DFT results

According to RPA@r2SCAN, LaBiAl2O6 (space group I4mm) (remark: doubtful: the cell and its end members may not have kept one structure) has a mixing enthalpy with respect to P4mm BiAlO3 and P4mm LaAlO3 of 5.182 meV/atom.